Simulation summary

[DFT-PBEsol] B20 PtAl in P213, (001) surface, 7.4 Å film (remark: doubtful: it includes the strain energy of another functional's geometry): surface energy = 1.80 J/m²
[PET-OMat-S (machine-learned potential)] ZnCd2S2Se in I-4m2, No. 119, (100) facet, film 6.1 angstroms in thickness: surface energy = 0.35 J/m²
[PET-OMat-S (machine-learned potential)] ZrCS in C2/m, (010) surface, 5.4 Å film: surface energy = 1.05 J/m²
[DFT-r2SCAN] hcp Ir, (0001) facet, film 6.7 angstroms in thickness (remark: doubtful: it includes the strain energy of another functional's geometry): surface energy = 2.42 J/m²
[WC] tetrataenite (FeNi), (110) facet, film 8.9 angstroms in thickness (remark: doubtful: it includes the strain energy of another functional's geometry): surface energy = 2.72 J/m²
[PET-MAD-S 1.6 (machine-learned potential)] zinc-blende AlAs in F-43m, (110) surface, 12.0 Å film: surface energy = 0.83 J/m²
[DFT-PBE] TaTiSi4 in P2/c, No. 13, (001) facet, film 8.3 angstroms in thickness: surface energy = 2.42 J/m²
[rVV10] InYN2 in I41/amd, No. 141, (001) facet, film 9.4 angstroms in thickness (remark: doubtful: it includes the strain energy of another functional's geometry): surface energy = 1.18 J/m²
[DFT-r2SCAN] WTiGe in P-62m, No. 189, (10-10) facet, film 18.2 angstroms in thickness (remark: doubtful: it includes the strain energy of another functional's geometry): surface energy = 2.24 J/m²
[PET-OMat-S+D3(BJ) (machine-learned potential)] wurtzite GaP in P63mc, (11-20) surface, 3.8 Å film: surface energy = 0.81 J/m² [measured: GaP (zinc-blende, F-43m): surface energy 1.9 J/m² ((110) face)]
[PET-OMat-S (machine-learned potential)] Zn2Cu3 in Immm, No. 71, (001) facet, film 13.3 angstroms in thickness: surface energy = 1.56 J/m²
[DFT-PBEsol] delafossite CoPdO2, (11-20) facet, film 4.3 angstroms in thickness (remark: doubtful: it includes the strain energy of another functional's geometry): surface energy = 1.81 J/m²
[SevenNet-0 (machine-learned potential)] AuAg in P-6m2, (11-20) surface, 10.1 Å film: surface energy = 0.85 J/m²
[WC] face-centered cubic Ru, (111) facet, film 10.9 angstroms in thickness (remark: doubtful: it includes the strain energy of another functional's geometry): surface energy = 2.68 J/m²
[PET-OMAD-S (machine-learned potential)] AlGaAs2 in P-4m2, (100) surface, 6.1 Å film: surface energy = 0.74 J/m²
[optB86b-vdW] CdSnTe2 in R-3m, (11-20) surface, 8.9 Å film (remark: doubtful: it includes the strain energy of another functional's geometry): surface energy = 0.42 J/m²